Computed values

formula, symmetry, theory, result
V6AgO15, "P-1, triclinic", r2SCAN+U, nearest neighbours (V–O) 1.58 Å; nearest neighbours (Ag–O) 2.40 Å
CoHfSc2, "Cmcm, orthorhombic", r²SCAN, nearest neighbours (Hf–Co) 2.50 Å; nearest neighbours (Sc–Co) 2.63 Å
MoTiBa2O6, "I4/mmm, tetragonal", r2SCAN+U, nearest neighbours (Ti–O) 1.97 Å; nearest neighbours (Mo–O) 2.02 Å; nearest neighbours (Ba–O) 2.84 Å
C3H5F5O2S, "P2_1/c, monoclinic", r2SCAN+rVV10, nearest neighbours (H–O) 1.01 Å; nearest neighbours (C–H) 1.09 Å; nearest neighbours (C–O) 1.23 Å; nearest neighbours (S–F) 1.60 Å
CoP4O11, "P-1, triclinic", r2SCAN+U, nearest neighbours (P–O) 1.45 Å; nearest neighbours (Co–O) 2.02 Å
SnGa6Ag12, "R-3, rhombohedral", r²SCAN, nearest neighbours (Ag–Ga) 2.80 Å; nearest neighbours (Ag–Sn) 2.93 Å
Gd2TeS2, P-3m1, r2SCAN+rVV10, nearest neighbours (Gd–S) 2.71 Å; nearest neighbours (Gd–Te) 3.31 Å
AlAuAg, "I4mm, tetragonal", r²SCAN, nearest neighbours (Au–Al) 2.68 Å; nearest neighbours (Ag–Al) 2.78 Å
Zn3PtY, "P2_1/m, monoclinic", r²SCAN, nearest neighbours (Pt–Zn) 2.57 Å; nearest neighbours (Zn–Zn) 2.60 Å; nearest neighbours (Y–Pt) 2.96 Å
Ge7Si9, "P1, triclinic", r²SCAN, nearest neighbours (Si–Si) 2.35 Å; nearest neighbours (Ge–Si) 2.38 Å
SrAgGa2Si, Imm2, r²SCAN, nearest neighbours (Ga–Si) 2.47 Å; nearest neighbours (Ag–Si) 2.61 Å; nearest neighbours (Sr–Ga) 3.31 Å
CdAgCs2Cl5, "Cmc2_1, orthorhombic", r2SCAN+rVV10, nearest neighbours (Ag–Cl) 2.45 Å; nearest neighbours (Cd–Cl) 2.54 Å; nearest neighbours (Cs–Cl) 3.33 Å